Computed values

Within LDA, Ba2ZrTe4 (space group I4/mmm) (remark: doubtful) is found to have a density of states within about 0.2 eV of the Fermi level of 0.119 states/eV per atom.
Within PBEsol, orthorhombic MoMnO₄ (space group Cmmm, #65) is found to have a density of states within about 0.2 eV of the Fermi level of 0.531 states/eV per atom, a spin polarisation near the Fermi level of -38.51 % and a largest spin moment on one atom of 2.369 μB.
Within LDA, tetragonal HfTa₂Fe (space group P4/mmm, #123) is found to have a density of states within about 0.2 eV of the Fermi level of 0.881 states/eV per atom, a mean Fermi velocity of 3.540 10⁵ m/s, a spin polarisation near the Fermi level of -0.07 % and a largest spin moment on one atom of 0.545 μB.
Within r²SCAN, LiCu5 (space group P6/mmm) is found to have a density of states within about 0.2 eV of the Fermi level of 0.284 states/eV per atom.
Within PW91, orthorhombic Ag₃Cu₃Sn₂ (space group Pmm2, #25) (-0.75% isotropic strain within the (001) plane) is found to have a density of states within about 0.2 eV of the Fermi level of 0.268 states/eV per atom.
hexagonal RuBC (space group P6̄m2, #187) (lattice fixed to that of FeBC) was studied in PBEsol, where its density of states within about 0.2 eV of the Fermi level equals 0.776 states/eV per atom and its mean Fermi velocity equals 3.959 10⁵ m/s.
orthorhombic Nb₄CP₃ (space group Pmmm, #47) was studied in PBE, where its density of states within about 0.2 eV of the Fermi level equals 0.574 states/eV per atom.
rhombohedral Co₃PtSi₄ (space group R3, #146) was studied in PBE, where its density of states within about 0.2 eV of the Fermi level equals 0.430 states/eV per atom.
rhombohedral InWO₂ (space group R3̄m, #166) was studied in PBE, where its density of states within about 0.2 eV of the Fermi level equals 0.442 states/eV per atom.
Within PBE, orthorhombic TaWCN (space group Pmm2, #25) (+3% [001] uniaxial strain) is found to have a density of states within about 0.2 eV of the Fermi level of 0.097 states/eV per atom, an energy relative to the unstrained cell of 16.31 meV/atom and a uniaxial stress, positive in tension of 16.04 GPa.
Cs2NaCoF6 (space group Fm-3m) was studied in PBEsol, where its density of states within about 0.2 eV of the Fermi level equals 0.754 states/eV per atom, its spin polarisation near the Fermi level equals -100 % and its largest spin moment on one atom equals 3.079 μB.
Within PBEsol, a nanosheet of TiSnTaS₆ (under an in-plane biaxial strain of +2.4%) is found to have a density of states within about 0.2 eV of the Fermi level of 0.196 states/eV per atom, an energy relative to the unstrained cell of 10.21 meV/atom and a mean in-plane stress, positive in tension of 1.882 N/m.
NbFe3 (space group Fm-3m) was studied in r²SCAN, where its density of states within about 0.2 eV of the Fermi level equals 0.654 states/eV per atom, its mean Fermi velocity equals 4.146 10⁵ m/s, its spin polarisation near the Fermi level equals 20.47 % and its largest spin moment on one atom equals 2.781 μB.
trigonal ordered Sn₀.₅Si₁.₅GeC (space group P3m1, #156) was studied in r²SCAN, where its density of states within about 0.2 eV of the Fermi level equals 0.200 states/eV per atom.
Within revPBE, tetragonal V₃PdCu₃Mg (space group P4mm, #99) is found to have a density of states within about 0.2 eV of the Fermi level of 0.631 states/eV per atom.
orthorhombic GeSiCSn (space group Pmm2, #25) was studied in r²SCAN, where its density of states within about 0.2 eV of the Fermi level equals 0.265 states/eV per atom and its mean Fermi velocity equals 8.555 10⁵ m/s.
orthorhombic ordered NiGe₀.₅Si₀.₅ (space group Pmc2₁, #26) (+0.5% isotropic strain within the (010) plane) was studied in r²SCAN, where its density of states within about 0.2 eV of the Fermi level equals 0.254 states/eV per atom.
Within PBEsol, cubic Nb (niobium) (space group Fm3̄m, #225) is found to have a density of states within about 0.2 eV of the Fermi level of 1.525 states/eV per atom.
CsCl-type HfCo was studied in r²SCAN (remark: not the ground state), where its density of states within about 0.2 eV of the Fermi level equals 0.389 states/eV per atom, its mean Fermi velocity equals 5.717 10⁵ m/s, its spin polarisation near the Fermi level equals 63.48 % and its largest spin moment on one atom equals 1.420 μB.
rhombohedral NbSiC₂ (space group R3m, #160) was studied in PBE, where its density of states within about 0.2 eV of the Fermi level equals 0.463 states/eV per atom and its mean Fermi velocity equals 3.369 10⁵ m/s.
orthorhombic Ni₃Ag₃GaBi (space group Pmm2, #25) (at 2.5 GPa) was studied in PBEsol, where its density of states within about 0.2 eV of the Fermi level equals 0.546 states/eV per atom.
Within r²SCAN, rhombohedral CrZnTe₂ (space group R3̄m, #166) (remark: not the ground state) is found to have a density of states within about 0.2 eV of the Fermi level of 0.392 states/eV per atom, a mean Fermi velocity of 4.618 10⁵ m/s, a spin polarisation near the Fermi level of 33.80 % and a largest spin moment on one atom of 3.316 μB.
Within PBEsol, ilmenite-type SnMnO₃ (remark: not the ground state; doubtful) is found to have a density of states within about 0.2 eV of the Fermi level of 0.036 states/eV per atom and a spin polarisation near the Fermi level of 87.18 %.
monoclinic Sr₂RuNbO₆ (space group C2/m, #12) (-1% [010] uniaxial strain) was studied in PBE, where its density of states within about 0.2 eV of the Fermi level equals 0.315 states/eV per atom, its spin polarisation near the Fermi level equals -82.32 % and its largest spin moment on one atom equals 0.795 μB.
tetragonal GaIn₂ (space group I4/mmm, #139) was studied in PBE+D3, where its density of states within about 0.2 eV of the Fermi level equals 0.407 states/eV per atom.
trigonal PbGe₃ (space group P3m1, #156) (lattice fixed to that of SnGe₃) was studied in PBEsol+SOC, where its density of states within about 0.2 eV of the Fermi level equals 0.170 states/eV per atom and its mean Fermi velocity equals 4.428 10⁵ m/s.
Within WC, cubic Al₂Ru (space group Fm3̄m, #225) is found to have a density of states within about 0.2 eV of the Fermi level of 0.404 states/eV per atom and a mean Fermi velocity of 7.797 10⁵ m/s.
orthorhombic CoCu₂Al₃ (space group Fmm2, #42) (at 10 GPa) was studied in PBEsol, where its density of states within about 0.2 eV of the Fermi level equals 0.454 states/eV per atom.
TiMoN (space group I41md) was studied in revPBE, where its density of states within about 0.2 eV of the Fermi level equals 0.817 states/eV per atom.
A nanosheet of WReS₄ (in-plane uniaxial ε = +2%, ⊥ shortest lattice translation, other dimensions kept constant) was studied in PBE, where its density of states within about 0.2 eV of the Fermi level equals 0.444 states/eV per atom.
Within PBEsol, MoPt2-type VPt2 (space group Immm) is found to have a density of states within about 0.2 eV of the Fermi level of 0.678 states/eV per atom and a mean Fermi velocity of 4.689 10⁵ m/s.
Within PBEsol, hexagonal NbC (niobium carbide) (space group P6̄m2, #187) is found to have a density of states within about 0.2 eV of the Fermi level of 0.802 states/eV per atom, a mean Fermi velocity of 3.737 10⁵ m/s and an energy relative to the rocksalt structure of 427.6 meV/atom.